r²SCAN run on Sr₂Ho₃Ir₄Ge₁₀ (#127), face: (0 0 1), rich: Ge finished: minimum surface energy among (001) terminations at the Ge-rich end of the chemical potential range = 0.86 J/m², work function of the most stable (001) termination in the Ge-rich limit = 3.04 eV
r²SCAN run on ZnTi₂O₄F₂ (#5) finished: bulk modulus = 124 GPa
DD-r2SCANH with spin-orbit coupling run on CsRbPt (#194) finished: bandgap difference (lowest direct − fundamental, DD-r2SCANH) = 0.16 eV
HSE run on TbLu₃Br₆ (#10) (remark: 4f levels left out) finished: computed band-gap energy = 1.21 eV
PET-MAD corrected by r2SCAN+U, by classical dynamics run on Ba2Bi2O5 (Pbam), element: O, temperature: 1200, vacancies: 2 finished: log₁₀ of the oxygen self-diffusion coefficient (or its upper limit) from molecular dynamics with a DFT-corrected interatomic potential at 1200 K with 2% of O sites vacant = -6.14 cm²/s, logarithm of the oxygen ion conductivity (or its upper limit) at 1200 K with 2% vacancies on the oxygen sublattice = -0.67 log₁₀ of S/cm
r²SCAN run on Y₄ZrSi₃ (#140) finished: shear modulus μ = 47 GPa, E = 118 GPa
r2SCAN+rVV10, against HSE06's band edges run on Cu₂BeSiTe₄ (#7), hydrogen interstitial finished: donor depth below E_c = 1.05 eV, acceptor level above the VBM = 0.26 eV, energy separation between the deepest defect level and the nearest band edge = 0.26 eV, ΔE_form(H_i, q = +1) at the VBM = 1.57 eV
r²SCAN run on BaTi15C12O6 (C2/m) finished: bulk modulus = 162 GPa
r²SCAN run on YCoSi₂ (#63) finished: shear modulus μ = 65 GPa, E = 167 GPa
r2SCAN+rVV10 run on BaMn₂Bi₂(101̄0) surface (#164) finished: surface formation energy = 0.67 J/m²
r²SCAN run on Y₂PdZn₁₆ (#160), hydrogen interstitial (remark: in a cell of 19 atoms) finished: binding energy of an extra hydrogen atom to the host lattice = -0.18 eV, volume occupied by a single inserted H atom = 1.2 Å^3
r2SCAN+U run on Ni(BF4)F (I-4), (314) surface finished: surface formation energy = 0.35 J/m²
r²SCAN run on CsKLa₂Th₂Ti₂O₁₂ (#51) finished: shear modulus μ = 37 GPa, E = 94 GPa
r²SCAN run on CuPO₃(101) surface (#82) finished: surface formation energy = 0.30 J/m²
r²SCAN run on Ac₃InN(110) surface (#221) finished: surface formation energy = 0.82 J/m²
r²SCAN run on Ni₂Ir₃Zn₃ (#123) finished: magnetization M = 0.00 Bohr magnetons per atom